Calculated properties

Q: What does MACE-MPA-0 (machine-learned potential) give for Ba<sub>2</sub>LaNa<sub>3</sub>O<sub>6</sub> (P4/mmm) (remark: without LO-TO splitting)?
A: The highest zone-center phonon frequency is 563 cm⁻¹.

Q: What does PW91 give for TiNbAl<sub>2</sub> (P4/mmm)?
A: The density of states within about 0.2 eV of the Fermi level is 0.669 states/eV per atom.

Q: What does rev-vdW-DF2 give for SnCdSeTe (P4/nmm)?
A: The volume is 27.7 Å³ per atom.

Q: What does r²SCAN give for B2 ScCd (Pm-3m)?
A: The elastic constant C44 is 63.63 GPa, the Poisson's ratio (Hill average) is 0.285, the longitudinal speed of sound in a polycrystal is 4.539 km/s, the transverse speed of sound in a polycrystal is 2.489 km/s and the elastic Debye temperature is 295.6 K.

Task: estimate the GGA-PBE result for ReSnS<sub>2</sub>Te<sub>2</sub> (P-6m2).
Answer: density of states within about 0.2 eV of the Fermi level 0.540 states/eV per atom and largest spin moment on one atom 0.001 μB

Task: estimate the GGA-PBE result for LuFe<sub>2</sub>B<sub>2</sub> (I4/mmm).
Answer: density of states within about 0.2 eV of the Fermi level 0.533 states/eV per atom, spin polarisation near the Fermi level -11.88 % and largest spin moment on one atom 1.520 μB

Q: What does GGA-PBE give for ZnAl<sub>4</sub> (Ccce) (remark: doubtful: the k-mesh, or the interpolation on it, may be too coarse)?
A: The density of states within about 0.2 eV of the Fermi level is 0.378 states/eV per atom.

Q: What does PET-OMat-S (machine-learned potential) give for Li2HgPb (P63/mmc)?
A: The elastic constant C44 is 6.82 GPa and the Poisson's ratio (Hill average) is 0.399.